Task: estimate the MACE-MPA-0 (machine-learned potential) result for In2PBi (space group P3m1) (remark: without LO-TO splitting).
Answer: highest phonon wavenumber at q = 0 (without LO–TO splitting) 303 cm-1